Compound & Symmetry & Theory & Result \\
\hline
calcium lead cadmium oxide CaPb2Cd5O8 & I4/mmm & r2SCAN & density 8.28 g/cm³; energy above competing phases 138 meV/atom; cohesive energy 3.61 eV/atom; states at Fermi level 0.07 per eV per atom \\
Ta2Se5 & C2/m & r2SCAN+rVV10 & density 8.30 g/cm³; energy above competing phases 28 meV/atom; cohesive energy 5.12 eV/atom \\
VOSe & C2/m & r2SCAN+rVV10 & density 4.98 g/cm³; energy above competing phases 75 meV/atom; cohesive energy 5.21 eV/atom; states at Fermi level 0.12 per eV per atom \\
titanium chromium carbide Ti3CrC & C2/m & r2SCAN & density 4.75 g/cm³; energy above competing phases 130 meV/atom; cohesive energy 5.35 eV/atom; states at Fermi level 0.68 per eV per atom \\
strontium lanthanum scandium oxide Sr2LaScO5 & C2 & r2SCAN & density 5.27 g/cm³; energy above competing phases 48 meV/atom; cohesive energy 6.26 eV/atom \\
NiAgPS4 & Pnma & r2SCAN+rVV10 & density 4.01 g/cm³; energy above competing phases 43 meV/atom; cohesive energy 3.74 eV/atom \\
chromium copper arsenide Cr2CuAs2 & P21/m & r2SCAN+rVV10 & density 6.81 g/cm³; energy above competing phases 41 meV/atom; cohesive energy 3.84 eV/atom; states at Fermi level 0.39 per eV per atom \\
magnesium zirconium tin oxide MgZrSnO4 & P21/c & r2SCAN+rVV10 & density 5.11 g/cm³; energy above competing phases 105 meV/atom; cohesive energy 6.05 eV/atom \\